Computed values

With DFT (r2SCAN), we obtain for the (3 1 1) surface of Hf7Cu10 (space group Cmce) a surface formation energy of 2.16 J/m².